amorphous indium zinc oxide with an atomic In:Zn ratio of 5:1, O atom (bonded to 3 In; 2.69 Å from the defect) at an O vacancy holding two H (charge 0; as two H on metals; the missing O was bonded to 3 In; nearest metals In at 1.8 Å, In at 2.3 Å, In at 2.4 Å, In at 3.1 Å and In at 3.3 Å) | DFT-r2SCAN (remark: not checked against measurements; a learned potential made the glass; with the core hole its sign may differ) | O 1s BE shift (initial state only) vs. mean O BE of the defect-free film: -0.31 eV | O 1s binding energy shift in the initial-state approximation, relative to the same atom without the defect: 0.02 eV
adsorbed NF3 on the hydroxylated (001) surface of monoclinic HfO2, with 7.6 bridging OH groups per nm², coverage 0.95 per nm², intact | r²SCAN+rVV10 (remark: not checked against measurements; at best metastable, as a reacted form is lower in r2SCAN+rVV10) | adsorption energy, negative when adsorption is favourable: -0.41 eV
amorphous In-Zn oxide (In:Zn = 1:2), O atom (bonded to 2 In and 2 Zn; 3.39 Å from the defect) at an O vacancy holding one H (charge -1; as H on metal; the missing O was bonded to 4 Zn; nearest metals Zn at 1.7 Å, Zn at 1.7 Å, Zn at 1.9 Å, Zn at 2.3 Å and Zn at 3.2 Å) | DFT-r2SCAN (remark: such values missed their lab check; a learned potential made the glass; it may ionize in a larger cell; metals trap two of the electrons, and in HSE06 such forms are almost never as stable as charge +1; the sign means little, as η is near 1) | electric quadrupole coupling constant C_Q of the O-17 nucleus: 2.76 MHz | EFG asymmetry parameter η: 1
gaseous N2F4, name: tetrafluorohydrazine | binary-encounter-Bethe (BEB) theory on G0W0 levels//ωB97X-D3(BJ) (remark: not checked against measurements) | σ_ion (total, electron impact, 200 eV): 7.28 Å² | σ_ion (total, electron impact, 500 eV): 4.88 Å² | σ_ion (total, electron impact, 1000 eV): 3.13 Å²
cation-terminated In0.5Ga0.5As(001)/Al2O3 heterostructure, Al atom (bonded to 4 O at 1.75 to 1.79 Å; 1.9 Å from the defect's centre; 3.3 Å into the amorphous Al2O3 from the interface) at an O vacancy (charge 0; 1.7 Å into the amorphous Al2O3 from the interface) in a stack | HSE06 ΔSCF (remark: atoms' shifts narrowly missed their lab check; one small model of the interface; the alloy is an ordered stand-in; includes a wider rearrangement of the stack; its carriers may lie in a trap of the stack's own; the frozen core made Al's shifts 12% off in test molecules) | Al 2p binding energy shift relative to the average inside the defect-free amorphous Al2O3: 0.50 eV
bilayer of GaSe-type GaInSe2 (Se-Ga-In-Se from the bottom) on SnSe2 in AbC BaaB stacking, sites lettered from the bottom, anions in capitals, strained to a common lattice | optB86b-vdW (remark: not checked against measurements; sensitive to the choice of valence shells) | energy relative to AbC AccA stacking: 4.38 meV per unit cell | perpendicular distance between facing atomic planes of neighbouring layers: 3.072 Å
a-ZrF4, reaction Zr* + 4 F* + 3 HNMe2(g) → Zr vacancy + ZrF(NMe2)3(g) + 3 HF(g) at a top Zr atom (originally bonded to 6 F), 1.39 nm² cell | r²SCAN+rVV10 (remark: this method missed its lab check on which materials etch; one site of one small amorphous model) | ΔE_rxn per atom removed (overall reaction): 6.52 eV
ZnO, Ag_Zn–Ga_Zn center, charge 0, atom: O with 1 Ga at 1.82 Å, 2 Zn at 1.96 to 1.97 Å and 1 Ag at 2.37 Å, 1.8 Å from the defect | PBEsol ΔSCF on r²SCAN geometries (remark: such values missed their lab check) | ΔEB(O 1s) relative to the perfect crystal: 0.05 eV
a shorted capacitor of polar (Pca21) HfO2 (001) between RuAl(110) electrodes, 8 cation planes thick, CsCl-type RuAl strained to fit the film, abrupt single-domain model, polarization counted from cubic fluorite, polarized from bottom to top, with one O moved from the film's outermost layer into the electrode at the bottom interface, one per 79 Å², neutral cell | RPBE on r²SCAN+rVV10 geometries (remark: the same calculation in r2SCAN+rVV10 missed its lab check) | energy cost of moving the O atom from the film into the electrode: 2.42 eV
CaO (Fm-3m), (211) cleavage, cut between atomic planes 0.98 Å apart, with Ca and O outermost on both sides | DFT-r2SCAN | largest site magnetic moment with the two halves pulled rigidly apart by 3.6 Å: 0.24 μ_B | maximum local magnetic moment at large rigid separation: 0.38 μ_B
Si(111), with one OH on each top Si atom, reaction O-H* + Ti(NMe2)4 → O-Ti(NMe2)3* + HNMe2 (first ligand exchange), 1.15 nm² cell | r²SCAN+rVV10 (remark: not checked against measurements) | binding energy of the reactant to the surface (negative if bound): -0.84 eV | net energy change from isolated reactants to isolated products: -1.37 eV | reaction energy ΔE at the best site sampled, with reactants and products at infinite separation: -1.46 eV | pre-desorption reaction energy E_rxn (vs. separated reactants): -1.94 eV | desorption energy of the gaseous byproduct: 0.57 eV
sublimation In2(C5H9O2)2(C4H9)4(s) → In2(C5H9O2)2(C4H9)4(g) (C5H9O2 has SMILES [O-]CC1CCCO1, C4H9 has SMILES [CH2-]C(C)C), molecular crystal, space group P-1, 1 formula unit per primitive cell, hypothetical packing copied from the Al analogue | PBE0-D4//rev-vdW-DF2 (remark: the same calculation in rev-vdW-DF2 missed its lab check on differences between like compounds) | static sublimation energy without vibrational contributions: 143.9 kJ/mol | sublimation enthalpy ΔH_sub at 298 K: 141.2 kJ/mol | dispersion component (D4) of the static energy of sublimation: 161.3 kJ/mol
CdS:Cl (wurtzite, P6₃mc) with Cl replacing 1.39% of the S atoms (2.8×10²⁰ cm⁻³), periodic array of neutral dopants, at the undoped r2SCAN+rVV10 lattice, no spin-orbit coupling | DFT-r2SCAN (remark: not checked against measurements) | free-electron-to-donor ratio n/ND: 1
alpha-quartz SiO2 (P3221), Zr_Si–Zr_Si center, net spin 1 μB at charge +1 and 0 μB at charge 0 | HISS + one-dimensional multiphonon theory with HSE06 coupling (remark: it has rearranged away from the named sites; the pair isn't bound at some charges; one vibration describes it poorly; other routes probably dominate; such values missed their lab check badly, and real capture can be far faster) | hole capture cross-section σp at 300 K via direct multiphonon emission, defect charge q = 0 before capture: 7.1e-17 cm²
substitutional F on the O site in amorphous In-Zn-O (In:Zn = 1:1) | DFT-r2SCAN (remark: a learned potential made the glass; not checked against measurements; the sites that gave a value needn't be typical; some of the neutral vacancies are shallow in r2SCAN, and may ionise in a larger cell) | standard deviation over sites of the Fermi level, counted upwards from the conduction band minimum, at which the ion takes two electrons and parts into a neutral O vacancy and a distant ion (charge +1): 0.20 eV
GaN, point defect Zn_i, neutral, averaged over directions | r²SCAN + T-matrix and Boltzmann transport (remark: this method missed its lab check) | phonon thermal conductivity at 300 K and a defect density of 1 × 10¹⁷ cm⁻³: 240 W/(m K) | kL (300 K, defect conc. 1e18 cm⁻³): 234 W/(m K) | lattice heat conductivity for 1 × 10¹⁹ defects per cubic centimeter at 300 K: 194 W/(m K) | kph (300 K, defect conc. 1e20 cm⁻³): 99.8 W/(m K) | lattice thermal conductivity at 300 K for a defect concentration of 1 × 10²¹ cm⁻³: 37.4 W/(m K)
amorphous indium zinc oxide with an atomic In:Zn ratio of 2:1, In atom (bonded to 5 O; 3.75 Å from the defect) at an O vacancy holding two H (charge +2; as one H on metal and a hydroxyl; the missing O was bonded to 3 In and 1 Zn; nearest metals In at 2.1 Å, In at 2.1 Å, In at 2.6 Å, Zn at 2.9 Å and In at 3.2 Å) | HSE06 on r²SCAN geometries (remark: such values missed their lab check, which had only other elements; a learned potential made the glass) | ¹¹⁵In NQCC (C_Q): -114 MHz
vacant O site near the junction of GeO2 with the (001) surface of Ge, 0.4 Å into the amorphous GeO2 from interface 1, at a site bonded to 2 Ge | HISS (remark: one site in one model; the same calculation in HSE06 missed its lab check) | effective correlation energy U_eff at charge state 0: 1.60 eV | effective correlation energy U_eff at charge state -1: -0.70 eV
transition state of the gas-phase addition MoO2Cl2 + SiCl(CH3)3 → MoO(Si(CH3)3(O))Cl3, singlet path | ωB97X-D3(BJ) | length of the breaking Si–Cl bond: 2.47 Å | order of the breaking silicon-chlorine bond from Mayer analysis: 0.48 | r_Mo–Cl (forming bond): 2.49 Å | Mayer bond order of the forming Mo-Cl bond: 0.65 | r_Si–O (forming bond): 1.99 Å | Mayer bond order of the forming Si-O bond: 0.48
PtAl2 (Fm-3m), isolated 1.25 nm thick (110) slab, 6 atomic layers, 300 K, current along [001] | PBEsol + non-self-consistent spin-orbit coupling on rescaled r²SCAN geometries (remark: not checked against measurements) | width-normalised ballistic conductance for a chemical potential shift of -0.2 eV: 8.73 G₀/nm | width-normalised ballistic conductance for a chemical potential shift of -0.1 eV: 9.29 G₀/nm | width-normalised ballistic conductance for a chemical potential shift of +0.1 eV: 10.4 G₀/nm | width-normalised ballistic conductance for a chemical potential shift of +0.2 eV: 9.57 G₀/nm
Nb2O5 (amorphous), reaction Nb-O + HBr → Nb-Br + H-O of one molecule with one Nb-O bond, at one 1.94 Å bond picked as typical, with the attacked Nb bonded to 7 O, and the leaving O to 2 Nb at an angle of 166° to the bond | r²SCAN on r²SCAN+rVV10 geometries (remark: not checked against measurements; a learned potential made the glass; the search is unsure in glasses with a metal) | pre-reactive complex energy relative to the separated reactants (free molecule and empty glass): 1.34 eV
InP, point defect In_P, charge 0, spin 1, about C3v symmetry, nucleus: In with 3 P at 2.56 to 2.57 Å and 1 In at 2.65 Å, 2.65 Å from the atom with the most spin | DFT-HSE06 | net spin within the atom's Voronoi cell: 0.003 electrons | l = 0 projected spin population in the atom's PAW sphere: -0.009 electrons | p-orbital spin population in the atom's PAW sphere: -0.010 electrons | d-orbital spin population in the atom's PAW sphere: 0.011 electrons
fluorinated m-ZrO2(-111) with 18.0 F/nm², reaction Zr(OiPr)4* → Zr vacancy + Zr(OiPr)4(g) at a top Zr atom (originally bonded to 6 F; already out on the surface, 6.4 Å from its lattice site), in a rebuilt form of the surface, 1.33 nm² cell | rev-vdW-DF2//r²SCAN+rVV10 (remark: not checked against measurements; includes a rearrangement of the surface; the surface has many rebuilt forms, and lower ones may exist; the surface is metastable, as it has a lower form) | desorption energy (E_des) of the etch product: 3.38 eV
interstitial Si near the interface of HfO2/SiO2 on Si(001), 2.6 Å into the amorphous SiO2 from interface 1, the upper (001) face of Si against SiO2, bonded to 2 O at charge +2, bonded to 1 O + 2 Si at charge -2 | HISS (remark: one site in one model; includes a wider rearrangement of the stack; the defect moves or rebonds away from this site; its depth differs with its charge; the same calculation in HSE06 missed its lab check) | effective correlation energy U_eff at charge state +1: 0.33 eV
α-Al2O3 (R-3c), C_O–La_Al center, charge +1, spin 1/2, about C1 symmetry, nucleus: Al with 4 O at 1.75 to 2.14 Å and 1 C at 1.94 Å, 1.94 Å from the atom with the most spin | DFT-HSE06 (remark: this charge is never the stable one) | net spin within the atom's Voronoi cell: 0.032 electrons | l = 0 projected spin population in the atom's PAW sphere: 0.009 electrons | p-orbital spin population in the atom's PAW sphere: 0.015 electrons | d-orbital spin population in the atom's PAW sphere: 0.007 electrons
AlN(10-10) fully covered with Al-OH and N-H groups (one OH per top Al, one H per top N), Al atom (bonded to 3 C, and to O of the surface) of intact adsorbed AlMe3, coverage 1.08 per nm² | r²SCAN+rVV10 (remark: the surface is metastable, as it has a lower form) | d_min(Al–C): 1.97 Å | d_max(Al–C): 2.01 Å | d(Al–O_surf): 1.91 Å | vertical distance above the highest heavy atom of the adsorbate-free surface: 1.8 Å
dissociation of adsorbed SiF2I2 into SiF2I* and I* on Si-terminated Mo5Si3(110) | RPBE//rev-vdW-DF2 | transition-state level on the energy profile, with the gas-phase reactant as zero: 0.66 eV
Nb4N3 (I4/mmm), fluorine trapped by the nitrogen vacancy, the lowest of the inequivalent N sites, F next to 6 Nb | DFT-r2SCAN (remark: not checked against measurements; the lowest interstitial has a host atom off its site, which may take a high barrier to reach) | vacancy trapping energy of interstitial fluorine neglecting zero-point energy (positive when trapping is favorable): 0.96 eV | vacancy trapping energy of interstitial fluorine with zero-point correction (positive when trapping is favorable): 0.95 eV
the reaction SiBrN(CH3)2* → N(CH3)2* + SiBr* on Mo/Si-terminated tetragonal MoSi2(110) | rev-vdW-DF2 | length of the breaking N-Si bond in the transition state: 2.66 Å | transition-state imaginary-mode wavenumber with immobile slab atoms, sign dropped: 145 cm^-1 | Q_ads^TS (Bader, net): -0.64 e | ZPE difference between transition state and initial state: -0.07 eV
amorphous In-Ga-Zn oxide (In:Ga:Zn = 1:2:1), Ga atom (bonded to 4 O; 3.23 Å from the defect) at an O vacancy (charge +2; the missing O was bonded to 1 In and 2 Ga; nearest metals Ga at 2.0 Å, In at 2.4 Å, Ga at 3.0 Å, Ga at 3.1 Å and Ga at 3.2 Å) | HSE06 on r²SCAN geometries (remark: such values missed their lab check; a learned potential made the glass) | ⁷¹Ga quadrupole coupling constant (C_Q): 13.7 MHz
borophosphosilicate glass with three B and two P to 14 Si (modelled as Si28B6P4O75), reaction Si-O + HCl → Si-Cl + H-O of one molecule with one Si-O bond, at one 1.6 Å bond picked for a low product, with the attacked Si bonded to 4 O, and the leaving O to 1 B and 1 Si at an angle of 140° to the bond | r²SCAN on r²SCAN+rVV10 geometries (remark: barely checked against measurements; the glass is a bond-switching model; probably about 0.2 eV too low, to judge by coupled cluster on molecules) | energy of the transition state with respect to the separated reactants (free molecule and glass): 1.78 eV | barrier to reaction from the molecule's energetically most favourable state beside the bond: 1.92 eV
a-In2O3, O atom (bonded to 4 In; 3.84 Å from the defect) at an O vacancy holding one H (charge -1; as H on metal; the missing O was bonded to 3 In; nearest metals In at 1.7 Å, In at 1.9 Å, In at 2.2 Å, In at 3.3 Å and In at 3.7 Å) | DFT-r2SCAN (remark: such values missed their lab check; a learned potential made the glass; the structure isn't a minimum in HSE06; it may ionize in a larger cell; metals trap two of the electrons, and in HSE06 such forms are almost never as stable as charge +1) | electric quadrupole coupling constant C_Q of the O-17 nucleus: -1.95 MHz | EFG asymmetry parameter η: 0.74